Simulation summary

YHfNO₂ (space group I2₁2₁2₁, no. 24) / AM05 / m_e*: 0.55 m₀